compound & space group & system & method & result \\
\hline
bixbyite In2O3 & Ia-3 & interstitial Li, charge +1 & PBEsol & Li–O distance (5th to 6th nearest O atoms) 2.65 angstrom; k_stretch(Li–O) for the 5th–6th nearest O -0.7 eV/Å²; lithium–indium separation for the 2nd through 5th closest neighboring indium atoms 2.67 angstrom; radial force constant k_r between Li and each of the 2nd to 5th closest neighbouring In atoms 2.6 eV/Å² \\
m-hafnium dioxide & - & lithium substitutional on hafnium, charge state -3 & HSE06 & 7th shortest Li–O interatomic distance 2.60 angstrom \\